Computed values

Q: What does r²SCAN give for the (11-20) surface of Zn3BeS4 (R3m)?
A: The surface energy is 0.49 J/m2.

Q: What does r²SCAN give for the Ba2Ti3O8(2 0 1) surface (#100)?
A: The surface energy is 0.63 J/m2.

Q: What does r²SCAN give for the (102) surface of TiCuSiAs (P4/nmm)?
A: The surface energy is 1.31 J/m2.

Task: estimate the r²SCAN result for the Ta3Ga2(2 2 1) surface (#127).
Answer: surface energy 2.56 J/m2

Q: What does r²SCAN+rVV10 give for the La3Sb2O(1 1 1) surface (#62)?
A: The surface energy is 0.93 J/m2.

Task: estimate the r²SCAN result for the AgCuHgSiTe4(1 0 3) surface (#82).
Answer: surface energy 0.32 J/m2

Q: What does r²SCAN+rVV10 give for the CaAl2SnAs4(1 0 3) surface (#121)?
A: The surface energy is 0.71 J/m2.

Task: estimate the r²SCAN result for the TaMnPd6(1 1 3) surface (#123).
Answer: surface energy 1.75 J/m2

Task: estimate the r²SCAN result for the Ba3O2Cl(2 0 -1) surface (#12).
Answer: surface energy 0.18 J/m2

Q: What does r²SCAN+rVV10 give for the orthorhombic germanium(IV) sulfide(1 1 1) surface (#43)?
A: The surface energy is 0.27 J/m2.

Q: What does r²SCAN give for the Mg3WO6(0 1 1) surface (#14)?
A: The surface energy is 1.26 J/m2.

Task: estimate the r²SCAN result for the zinc-blende magnesium selenide(1 1 0) surface.
Answer: surface energy 0.54 J/m2

Task: estimate the r²SCAN+rVV10 result for the AuSiP(11-20) surface (#160).
Answer: surface energy 1.05 J/m2

Q: What does r²SCAN+rVV10 give for the Ag2Ga2TeS3(1 0 1) surface (#5) (remark: perhaps lowered by a distortion)?
A: The surface energy is 0.55 J/m2.

Q: What does r²SCAN give for the Nb13Pd3(1 2 2) surface (#38)?
A: The surface energy is 2.35 J/m2.

Task: estimate the r²SCAN+rVV10 result for the (112) surface of Ba2Bi3 (Immm).
Answer: surface energy 0.53 J/m2

Task: estimate the r²SCAN result for the LuNi5(21-31) surface (#191).
Answer: surface energy 2.23 J/m2

Q: What does r²SCAN+rVV10 give for the Sr2SnSe4(0 0 1) surface (#40)?
A: The surface energy is 0.56 J/m2.

Task: estimate the r²SCAN result for the YSc2S4(2 0 1) surface (#65).
Answer: surface energy 0.53 J/m2

Task: estimate the r²SCAN result for the (1 0 3) facet of tungsten digermanide (WGe2) (#62).
Answer: surface energy 1.75 J/m2

Task: estimate the r²SCAN result for the Pd5Al3(0 3 1) surface (#55).
Answer: surface energy 1.64 J/m2

Task: estimate the r²SCAN+rVV10 result for the (1 0 1) facet of elemental nitrogen (N) (#136).
Answer: surface energy 0.04 J/m2

Q: What does r²SCAN give for the (111) surface of ZrSi2O6 (C2/c)?
A: The surface energy is 1.24 J/m2.

Q: What does r²SCAN give for the (10-12) facet of zinc titanium nitride (ZnTiN2) (#156)?
A: The surface energy is 1.40 J/m2.

Q: What does r²SCAN give for the tetragonal perovskite barium titanium oxide(2 1 0) surface?
A: The surface energy is 0.98 J/m2.

Q: What does r²SCAN give for the Cd3Zr2O7(0 1 0) surface (#36)?
A: The surface energy is 1.12 J/m2.

Task: estimate the GGA-PBEsol result for the InGa2AlO6(1 0 0) surface (#15).
Answer: surface energy 1.07 J/m2

Q: What does GGA-PBEsol give for the Na2PdP(1 0 0) surface (#63)?
A: The surface energy is 0.37 J/m2.

Task: estimate the r²SCAN result for the ScTi2N3(01-12) surface (#164).
Answer: surface energy 1.46 J/m2

Q: What does r²SCAN give for the Hf2TaGe2(2 2 1) surface (#127)?
A: The surface energy is 2.07 J/m2.

Task: estimate the r²SCAN result for the (2 0 -1) facet of matsubaraite (Sr4Ti5Si4O22) (#12).
Answer: surface energy 1.24 J/m2

Task: estimate the r²SCAN+rVV10 result for the TeI3Cl(1 1 1) surface (#31).
Answer: surface energy 0.14 J/m2